Task: estimate the GGA-PBEsol result for a neutral Pd-on-Zr antisite in ZrPtPd2 in P4/mmm (32-atom cell, from the pure elements).
Answer: ΔEf 3.00 eV

Task: estimate the r²SCAN+SOC result for a neutral Te-site vacancy (V(Te)) (site 3 of 3) in NbW3Se5Te3 in Cm (24-atom supercell, elemental reference states) (remark: doubtful: it includes the strain energy of another functional's geometry).
Answer: ΔEf 2.27 eV

Q: What does r²SCAN+D3(BJ)+SOC give for a neutral Si interstitial in BaPd6Si4 in P-6m2 (33-atom cell, from the pure elements) (remark: doubtful: it includes the strain energy of another functional's geometry)?
A: The ΔEf is 1.74 eV.

Task: estimate the SOGGA result for a neutral Cu-site vacancy (V(Cu)) (next to 4 Ag and 8 Cu) in AgCu3 in P4/mmm (supercell size: 32 atoms, chemical potential limit: Cu-rich).
Answer: ΔEf 1.10 eV

Task: estimate the r²SCAN+D3(BJ) result for a neutral Rh-site vacancy (V(Rh)) (site 4 of 4) in Ru2Rh9Pt in P4/mmm (48-atom supercell, elemental reference states).
Answer: ΔEf 2.03 eV

Task: estimate the r2SCAN meta-GGA result for a neutral Ir-on-Zn antisite in Ca2Ir4ZnGa3 in P-4m2 (40-atom cell, from the pure elements).
Answer: ΔEf 1.23 eV

Q: What does PET-OMAD-S (machine-learned potential) give for a neutral Ga-site vacancy (V(Ga)) (site 2 of 3) in InGa3Al2As6 in Pm (48-atom supercell, elemental reference states)?
A: The ΔEf is 3.04 eV.

Q: What does MACE-MPA-0 (machine-learned potential) give for a neutral Ge-site vacancy (V(Ge)) (site 1 of 3) in Sr2PtNi3Ge4 in P-4m2 (30-atom supercell, elemental reference states)?
A: The ΔEf is 1.64 eV.